Computed values

BaPt4Zn9 (I4/mcm) by r²SCAN -> cell volume per atom 16.5 A^3/atom
SrDy2CuO5 (Pnma) by r2SCAN+U (remark: 4f levels left out) -> calculated band gap 2.23 eV
ZnPd2PtO6 (Cmmm) by r²SCAN -> orbital-resolved DOS at EF for Zn 3d (eV⁻¹ per Zn atom) 0.001, orbital-resolved DOS at EF for Pd 4d (eV⁻¹ per Pd atom) 0.073, orbital-resolved DOS at EF for Pt 5d (eV⁻¹ per Pt atom) 0.28, orbital-resolved DOS at EF for O 2p (eV⁻¹ per O atom) 0.028
spiroffite (Mn2Te3O8) by r2SCAN+U -> density of states effective mass for electrons 4.2 m_0, effective density of states for electrons at T = 300 K 2.1e+20 per cm³, energy separation to the next conduction band of the same spin 0.00 eV, valence-band hole effective mass 12 m_0, valence-band density-of-states effective mass 9.9 m_0, effective density of states in the valence band at 300 K 7.8e+20 per cm³